Computed values

Compound	Space group	Functional	Calculated smallest direct band-gap energy Eg,dir [eV]	Calculated band gap with SOC [eV]	expt.
Li₂BaSiSe₄	I4̄2m	HSE06 hybrid DFT	2.81	2.80	band gap 2.47 eV (tetragonal)